First-principles data

With r²SCAN0, we obtain for rhombohedral ScKS2 [R-3m] a calculated smallest direct gap of 4.743 eV.
With hybrid DFT (HSE06), we obtain for rhombohedral Rb4ZnP2 [R-3m] a calculated E_gap of 1.4 eV.
Calculations on cubic Ba2FeInO6 [Fm-3m] with MACE-MPA-0 (machine-learned potential) (remark: not the ground state) yield a G_VRH of 56.24 GPa, a VRH Young's modulus of 144.3 GPa, a C11 of 183.2 GPa, a C12 of 74.44 GPa, a C44 of 57.52 GPa and a νH of 0.283.
With DFT (PBEsol), we obtain for Y3PdGa2 [P4/mmm] a volume per atom of 22 A^3/atom.
Calculations on Sc3SeTe2 [Immm] with HISS+SOC yield a volume per atom of 24 A^3/atom.
Calculations on rhombohedral KInCl3 [R3] (+1% biaxial (0001) strain at constant perpendicular cell length) with evGW0@r²SCAN yield a calculated E_gap of 4.7 eV.
Calculations on Ca3AlGa2Si2NbO14 [C2] (+1% uniaxial strain along [100]) with DFT (r2SCAN) (remark: without LO-TO splitting) yield a top zone-centre optical mode of 998 1/cm.
Calculations on hexagonal YNb2B6 [P6/mmm] with r²SCAN+rVV10 yield an E_f of -0.8 eV per atom.
Calculations on monoclinic Mg3Zn2O5 [C2/m] (biaxial ε∥ = -0.75%, (010) plane) with hybrid DFT (HSE06) yield a maximum first-shell bond length around magnesium of 2.109 Å and a lattice strain Δd/d0 of the (010) planes of 0.445 %.
With DFT (r2SCAN), we obtain for tetragonal MgHg3S4 [I-42m] a volume per atom of 25 A^3/atom.
Calculations on tetragonal CuInTe2 [I-42d] (+5.4% shear deformation between [110] and [001]) with DFT (r2SCAN) yield a frequency of the lowest Γ-point optical mode (negative values denote imaginary frequencies) of 51.04 1/cm.
Calculations on cubic MgHf2Ir [Fm-3m] with PET-OMAD-S (machine-learned potential) yield a volume per atom of 18 A^3/atom.
With DFT (r2SCAN), we obtain for rhombohedral In2Ga2P3Sb [R3m] a unit cell dimension a of 4.139 Å, a length of lattice vector c of 40.64 Å, a mass density of 4.823 g cm⁻³ and an avg. NN distance rNN of 2.487 Å.
Calculations on NiPt2Rh [P4/mmm] with hybrid DFT (HSE06) yield a calculated E_gap of 0.0 eV.
Calculations on orthorhombic Ba2InGaO5 [Ima2] with DFT (PBEsol) yield a unit cell dimension a of 15.45 Å, a unit cell dimension b of 6.115 Å, a length of lattice vector c of 5.913 Å, a mass density of 6.412 g cm⁻³, an avg. NN distance rNN of 2.105 Å and a mean separation ⟨d⟩ between gallium and its 4 closest neighbors of 1.848 Å.
Calculations on rhombohedral CdAlBiTe [R3m] with hybrid DFT (HSE06) yield a calculated smallest direct gap of 0.545 eV and a harmonic mean of the directional hole effective masses of 0.076 m0.